Simulation summary

ωB97M-V/SMD//B3LYP-D4 gives the aqueous oxidation of the Si-Si bond of Si(AsH2)(SiH3)(OH)-SiH3 (a cluster model of silicon with arsenic) by HO2⁻ (3 further explicit waters, etchant at 1 mol/L, multistep oxidation) (remark: this method missed its lab check) a gas-phase electronic contribution to ΔG‡ at 25 °C of 10.9 kJ/mol, an implicit solvation term in ΔG‡ (25 °C) of 15.3 kJ/mol, a zero-point vibrational energy (ZPVE) contribution to the Gibbs energy of activation at 25 °C of 0.4 kJ/mol, a thermal enthalpy component of the free energy barrier at 25 °C of -2.5 kJ/mol and an entropy term (-TΔS) of the free energy barrier at 25 °C of 6.8 kJ/mol.
r²SCAN+rVV10//rev-vdW-DF2 predicts that CH2OH* → CH2* + OH* on Ni/Si-terminated NiSi(111) (remark: the same calculation in rev-vdW-DF2 missed its lab check) has an intrinsic activation energy of the surface step, from the adsorbed reactant of 0.60 eV.
GGA-PBEsol gives diffusion of interstitial calcium in β-silicon nitride (#176) (path: the lowest for long-range travel along one line, charge +2) (remark: not checked against measurements) a migration energy ΔEm of 0.16 eV, an activation volume for migration (positive when the barrier increases with pressure) of 0.5 Å3, a rate of change of the diffusion barrier with equibiaxial tensile strain in the (001) plane of -25 meV/% and a dE_m/dε (uniaxial stress ∥ [100], tensile ε > 0) of -7 meV/%.
ωB97X-D3(BJ) gives gaseous SnH3(OiPr) (name: trihydrido(isopropoxo)tin) a centre-to-ligand Sn–H distance of 1.707 Å, an internuclear separation R(Sn–O) of 1.963 Å, a smallest H–Sn–H bond angle of 111 deg, a largest hydrogen–tin–hydrogen bond angle of 113 deg, a θ_min(H–Sn–O) of 104 deg and a widest H–Sn–O angle of 109 deg.
PBE0-D3(BJ) gives the gas-phase reaction SnMe(NMe2)3 → SnMe(NMe2)2 + NMe2 an initial-state Sn-N bond length for the ligand that is lost of 2.029 Å, a total Mayer-Wiberg bond order to the leaving ligand of 0.77, a reciprocal of the compliance constant of the bond that breaks of 253 N/m, a q_Bader(LG), reactant (LG = leaving group) of -0.56 e and an electronic bond dissociation energy without fragment relaxation of 262 kJ/mol.
HSE06 gives monoclinic (P21/c) ZrO2 with Ce on 12.5% of cation sites, the dopants filling adjacent cation planes in turn, normal to the polar phase's b axis (stress-free, Zr28Ce4O64 cell) a mean static k value at fixed strain of 21.5, a smallest eigenvalue of the static εr tensor at zero strain change of 19.3, an intermediate principal value of the clamped static dielectric tensor of 21.5 and a highest principal component of the static clamped-strain permittivity of 23.8.
r²SCAN gives an O atom (bonded to 1 In and 3 Zn; 3.64 Å from the defect) at an O vacancy (charge +2; the missing O was bonded to 1 Ga and 3 Zn; nearest metals Zn at 2.1 Å, Ga at 2.3 Å, Zn at 2.5 Å, Zn at 2.6 Å and Zn at 3.1 Å) in In-Ga-Zn oxide (amorphous, 1:3:6 metal atomic ratio) (remark: such values missed their lab check; a learned potential made the glass; includes a lasting rearrangement of the glass) a ¹⁷O C_Q of -2.52 MHz and a η (EFG) of 0.31.
PBE0-D3(BJ) predicts that the gas-phase reaction [Bi(OSiMe3)3]2 → 2 Bi(OSiMe3)3 (remark: not checked against measurements) has a dissociation enthalpy (T = 298 K) of 99.1 kJ/mol and a reaction entropy at 298 K and 1 bar of 237 J/(mol K).